First-principles data

CCSD(T)//ωB97X-D3(BJ) run on gas-phase dissociation SiMe2(NMe2)2 → SiMe2(NMe2) + NMe2 (remark: not checked against measurements) finished: BDE at 0 K = 4.16 eV